First-principles data

Crystal & Case & Functional & Remark & Bader charge of Ti (ground state) [e] & Bader charge of Ti (with the core hole, counting its charge) [e] \\
\hline
bare TiN (100) substrate & surface Ti atom (bonded to 5 N, and to N of the adsorbate; 0.3 Å above the adsorbate-free surface's top heavy atom) beside the adsorbed product of the step SiH3* → SiH2* + H* (earlier: SiH3(NiPr2) dissociates at its bond to NiPr2), coverage 0.86 per nm² & r2SCAN on r2SCAN+rVV10 geometries & the product may have lower forms & 1.97 & 1.60 \\